First-principles data

* gaseous SiCl2(OH), name: dichloro(hydroxo)silicon: ωB97M-V//ωB97X-D3(BJ) Si 3p character of the vertically ionized orbital 30 %, Si 3s character of the vertically ionized orbital 28 %, Cl 3p character of the vertically ionized orbital 26 %, O 2p character of the vertically ionized orbital 10 %, fraction of the orbital vacated by vertical ionization not spanned by the occupied free-atom shells 6 %, RMS radius of the orbital vacated by vertical ionization 1.8 Å
* gaseous Si(SiH3)Cl, name: chloro(silyl)silicon: ωB97M-V//ωB97X-D3(BJ) Si 3p character of the vertically ionized orbital 60 %, Si 3s character of the vertically ionized orbital 15 %, Cl 3p character of the vertically ionized orbital 13 %, H 1s character of the vertically ionized orbital 6 %, fraction of the orbital vacated by vertical ionization not spanned by the occupied free-atom shells 5 %, RMS radius of the orbital vacated by vertical ionization 2.0 Å
* gaseous Si2Me6, name: hexamethyldisilane: ωB97M-V//ωB97X-D3(BJ) Si 3p character of the vertically ionized orbital 56 %, C 2p character of the vertically ionized orbital 24 %, H 1s character of the vertically ionized orbital 12 %, RMS radius of the orbital vacated by vertical ionization 2.1 Å
* gaseous SiEtCl2, name: dichloro(ethyl)silicon: ωB97M-V//ωB97X-D3(BJ) Si 3p character of the vertically ionized orbital 45 %, Cl 3p character of the vertically ionized orbital 22 %, Si 3s character of the vertically ionized orbital 17 %, C 2p character of the vertically ionized orbital 10 %, fraction of the orbital vacated by vertical ionization not spanned by the occupied free-atom shells 4 %, RMS radius of the orbital vacated by vertical ionization 1.9 Å
* gaseous Si(OH)(OtBu)2, name: bis(tert-butoxo)(hydroxo)silicon: ωB97M-V//ωB97X-D3(BJ) Si 3p character of the vertically ionized orbital 30 %, O 2p character of the vertically ionized orbital 29 %, Si 3s character of the vertically ionized orbital 28 %, fraction of the orbital vacated by vertical ionization not spanned by the occupied free-atom shells 7 %, RMS radius of the orbital vacated by vertical ionization 1.7 Å
* gaseous SiH(NHtBu), name: (tert-butylamido)hydridosilicon: ωB97M-V//ωB97X-D3(BJ) Si 3p character of the vertically ionized orbital 50 %, Si 3s character of the vertically ionized orbital 28 %, H 1s character of the vertically ionized orbital 16 %, RMS radius of the orbital vacated by vertical ionization 1.6 Å
* gaseous SiMe(NMe2)2, name: bis(dimethylamido)(methyl)silicon: ωB97M-V//ωB97X-D3(BJ) Si 3p character of the vertically ionized orbital 44 %, N 2p character of the vertically ionized orbital 20 %, Si 3s character of the vertically ionized orbital 15 %, C 2p character of the vertically ionized orbital 8 %, H 1s character of the vertically ionized orbital 7 %, RMS radius of the orbital vacated by vertical ionization 1.9 Å
* gaseous Si(SiCl3)Cl, name: chloro(trichlorosilyl)silicon: ωB97M-V//ωB97X-D3(BJ) Si 3p character of the vertically ionized orbital 47 %, Cl 3p character of the vertically ionized orbital 30 %, Si 3s character of the vertically ionized orbital 17 %, fraction of the orbital vacated by vertical ionization not spanned by the occupied free-atom shells 6 %, RMS radius of the orbital vacated by vertical ionization 2.1 Å
* gaseous SiH(OMe), name: hydrido(methoxo)silicon: ωB97M-V//ωB97X-D3(BJ) Si 3p character of the vertically ionized orbital 48 %, Si 3s character of the vertically ionized orbital 25 %, H 1s character of the vertically ionized orbital 19 %, RMS radius of the orbital vacated by vertical ionization 1.6 Å
* gaseous Si(nPr)(OMe), name: methoxo(propyl)silicon: ωB97M-V//ωB97X-D3(BJ) Si 3p character of the vertically ionized orbital 41 %, Si 3s character of the vertically ionized orbital 22 %, C 2p character of the vertically ionized orbital 19 %, O 2p character of the vertically ionized orbital 8 %, H 1s character of the vertically ionized orbital 4 %, RMS radius of the orbital vacated by vertical ionization 1.8 Å
* gaseous SiHEt, name: ethylhydridosilicon: ωB97M-V//ωB97X-D3(BJ) Si 3p character of the vertically ionized orbital 53 %, Si 3s character of the vertically ionized orbital 22 %, C 2p character of the vertically ionized orbital 11 %, H 1s character of the vertically ionized orbital 10 %, RMS radius of the orbital vacated by vertical ionization 1.7 Å
* gaseous SiH(NCO), name: hydrido(isocyanato)silicon: ωB97M-V//ωB97X-D3(BJ) Si 3p character of the vertically ionized orbital 40 %, Si 3s character of the vertically ionized orbital 23 %, H 1s character of the vertically ionized orbital 14 %, N 2p character of the vertically ionized orbital 10 %, O 2p character of the vertically ionized orbital 6 %, RMS radius of the orbital vacated by vertical ionization 1.9 Å
* gaseous SiBr, name: bromosilylidyne radical: ωB97M-V//ωB97X-D3(BJ) Si 3p character of the vertically ionized orbital 85 %, Br 4p character of the vertically ionized orbital 12 %, RMS radius of the orbital vacated by vertical ionization 1.8 Å
* gaseous SiHEt2, name: diethylhydridosilicon: ωB97M-V//ωB97X-D3(BJ) Si 3p character of the vertically ionized orbital 72 %, Si 3s character of the vertically ionized orbital 9 %, C 2p character of the vertically ionized orbital 8 %, H 1s character of the vertically ionized orbital 7 %, RMS radius of the orbital vacated by vertical ionization 1.7 Å
* gaseous SiCl2I, name: dichloroiodosilyl radical: ωB97M-V//ωB97X-D3(BJ) Si 3p character of the vertically ionized orbital 30 %, Si 3s character of the vertically ionized orbital 22 %, Cl 3p character of the vertically ionized orbital 22 %, I 5p character of the vertically ionized orbital 21 %, fraction of the orbital vacated by vertical ionization not spanned by the occupied free-atom shells 4 %, RMS radius of the orbital vacated by vertical ionization 2.0 Å
* gaseous Si(NHtBu), name: (tert-butylamido)silicon: ωB97M-V//ωB97X-D3(BJ) Si 3p character of the vertically ionized orbital 93 %, RMS radius of the orbital vacated by vertical ionization 1.8 Å
* gaseous SiMe2(nPr), name: dimethyl(propyl)silicon: ωB97M-V//ωB97X-D3(BJ) Si 3p character of the vertically ionized orbital 65 %, H 1s character of the vertically ionized orbital 11 %, Si 3s character of the vertically ionized orbital 11 %, C 2p character of the vertically ionized orbital 9 %, RMS radius of the orbital vacated by vertical ionization 1.8 Å
* gaseous SiH2(NSi2H6), name: (disilylamido)dihydridosilicon: ωB97M-V//ωB97X-D3(BJ) Si 3p character of the vertically ionized orbital 60 %, N 2p character of the vertically ionized orbital 15 %, Si 3s character of the vertically ionized orbital 12 %, H 1s character of the vertically ionized orbital 11 %, RMS radius of the orbital vacated by vertical ionization 1.8 Å
* gaseous Si(iPr)3, name: triisopropylsilicon: ωB97M-V//ωB97X-D3(BJ) Si 3p character of the vertically ionized orbital 70 %, C 2p character of the vertically ionized orbital 12 %, Si 3s character of the vertically ionized orbital 9 %, H 1s character of the vertically ionized orbital 5 %, RMS radius of the orbital vacated by vertical ionization 1.8 Å
* gaseous SiMe(OEt), name: ethoxo(methyl)silicon: ωB97M-V//ωB97X-D3(BJ) Si 3p character of the vertically ionized orbital 38 %, Si 3s character of the vertically ionized orbital 27 %, C 2p character of the vertically ionized orbital 14 %, O 2p character of the vertically ionized orbital 10 %, H 1s character of the vertically ionized orbital 4 %, fraction of the orbital vacated by vertical ionization not spanned by the occupied free-atom shells 4 %
* gaseous Si(SiH3), name: (silyl)silicon: ωB97M-V//ωB97X-D3(BJ) Si 3p character of the vertically ionized orbital 90 %, H 1s character of the vertically ionized orbital 6 %, RMS radius of the orbital vacated by vertical ionization 1.7 Å
* gaseous SiH(NEt2), name: (diethylamido)hydridosilicon: ωB97M-V//ωB97X-D3(BJ) Si 3p character of the vertically ionized orbital 52 %, Si 3s character of the vertically ionized orbital 26 %, H 1s character of the vertically ionized orbital 14 %, RMS radius of the orbital vacated by vertical ionization 1.6 Å
* gaseous Si(OMe)3, name: trimethoxosilicon: ωB97M-V//ωB97X-D3(BJ) Si 3p character of the vertically ionized orbital 30 %, O 2p character of the vertically ionized orbital 29 %, Si 3s character of the vertically ionized orbital 27 %, fraction of the orbital vacated by vertical ionization not spanned by the occupied free-atom shells 6 %, RMS radius of the orbital vacated by vertical ionization 1.7 Å
* gaseous SiHBr, name: bromosilylene: ωB97M-V//ωB97X-D3(BJ) Si 3p character of the vertically ionized orbital 35 %, Br 4p character of the vertically ionized orbital 27 %, Si 3s character of the vertically ionized orbital 21 %, H 1s character of the vertically ionized orbital 14 %, RMS radius of the orbital vacated by vertical ionization 1.8 Å
* gaseous SiHF, name: fluorosilylene: ωB97M-V//ωB97X-D3(BJ) Si 3p character of the vertically ionized orbital 43 %, Si 3s character of the vertically ionized orbital 26 %, H 1s character of the vertically ionized orbital 19 %, F 2p character of the vertically ionized orbital 8 %, RMS radius of the orbital vacated by vertical ionization 1.6 Å
* gaseous SiHFI, name: fluoroiodosilyl radical: ωB97M-V//ωB97X-D3(BJ) Si 3p character of the vertically ionized orbital 43 %, I 5p character of the vertically ionized orbital 23 %, Si 3s character of the vertically ionized orbital 18 %, H 1s character of the vertically ionized orbital 6 %, F 2p character of the vertically ionized orbital 6 %, fraction of the orbital vacated by vertical ionization not spanned by the occupied free-atom shells 4 %
* gaseous SiMeF2, name: difluoro(methyl)silicon: ωB97M-V//ωB97X-D3(BJ) Si 3p character of the vertically ionized orbital 42 %, Si 3s character of the vertically ionized orbital 24 %, F 2p character of the vertically ionized orbital 12 %, C 2p character of the vertically ionized orbital 9 %, fraction of the orbital vacated by vertical ionization not spanned by the occupied free-atom shells 7 %, RMS radius of the orbital vacated by vertical ionization 1.6 Å
* gaseous SiCpH2, name: (cyclopentadienyl)dihydridosilicon: ωB97M-V//ωB97X-D3(BJ) Si 3p character of the vertically ionized orbital 63 %, C 2p character of the vertically ionized orbital 20 %, Si 3s character of the vertically ionized orbital 9 %, H 1s character of the vertically ionized orbital 6 %, RMS radius of the orbital vacated by vertical ionization 2.0 Å
* gaseous SiH2(nPr), name: dihydrido(propyl)silicon: ωB97M-V//ωB97X-D3(BJ) Si 3p character of the vertically ionized orbital 76 %, Si 3s character of the vertically ionized orbital 8 %, C 2p character of the vertically ionized orbital 7 %, H 1s character of the vertically ionized orbital 5 %, RMS radius of the orbital vacated by vertical ionization 1.7 Å
* gaseous Si(NMe2)2(OMe), name: bis(dimethylamido)(methoxo)silicon: ωB97M-V//ωB97X-D3(BJ) Si 3p character of the vertically ionized orbital 37 %, Si 3s character of the vertically ionized orbital 20 %, N 2p character of the vertically ionized orbital 19 %, O 2p character of the vertically ionized orbital 8 %, C 2p character of the vertically ionized orbital 5 %, H 1s character of the vertically ionized orbital 4 %
* gaseous Si2H5Cl, name: chlorodisilane: ωB97M-V//ωB97X-D3(BJ) Si 3p character of the vertically ionized orbital 44 %, Cl 3p character of the vertically ionized orbital 31 %, H 1s character of the vertically ionized orbital 18 %, fraction of the orbital vacated by vertical ionization not spanned by the occupied free-atom shells 5 %, RMS radius of the orbital vacated by vertical ionization 2.0 Å
* gaseous SiH2(NCO), name: dihydrido(isocyanato)silicon: ωB97M-V//ωB97X-D3(BJ) Si 3p character of the vertically ionized orbital 63 %, Si 3s character of the vertically ionized orbital 12 %, H 1s character of the vertically ionized orbital 7 %, N 2p character of the vertically ionized orbital 7 %, O 2p character of the vertically ionized orbital 5 %, RMS radius of the orbital vacated by vertical ionization 1.8 Å